Calculated properties

monoclinic HfO2, In_Hf-Al_Hf, charge -1, spin 1/2, about C1 symmetry, nucleus: O with 1 Al at 1.87 Å and 1 Hf at 2.13 Å, with the most spin
functional: DD-PBE0 on HSE06 geometries
remark: this charge is never the stable one
isotropic ¹⁷O hyperfine coupling a: -51.0 MHz
axial ¹⁷O hyperfine coupling b (A∥ = a + 2b): -93.0 MHz
quadrupole coupling eQVzz/h of ¹⁷O: -10.3 MHz
net spin on the atom (in its Voronoi cell): 0.591 electrons